Within DFT (PBEsol), Ga5Sb4Bi in I-4m2 (remark: doubtful: it includes the strain energy of another functional's geometry) is found to have a formation energy from the elements of -0.07 eV/atom.
Pt$_{3}$CdO$_{6}$ in Cmmm was studied in AM05 (remark: doubtful: it includes the strain energy of another functional's geometry), where its formation energy from the elements equals -0.71 eV/atom.
Within revPBE, NaPbZrNbO$_{6}$ in F$\bar{4}$3m (remark: doubtful: it includes the strain energy of another functional's geometry) is found to have a formation energy from the elements of -2.26 eV/atom.
ReNi4 in I4/m was studied in DFT (PBEsol), where its formation energy from the elements equals -0.08 eV/atom.